Calculated properties

We ran DFT-r2SCAN on a (20-23) grain boundary in Ru with interstitial O at site 3 and found that its segregation energy per point defect is -1.04 eV, its GB energy is 1.22 J/m², its grain boundary expansion is 0.517 Å and its grain boundary specific resistivity is 0.98 fΩ m².
When the C-doped Rh Σ5(210) GB (interstitial site 1) is calculated with DFT-r2SCAN, the segregation energy per point defect is -0.33 eV, the GB energy is 1.15 J/m² and the grain boundary expansion is 0.545 Å.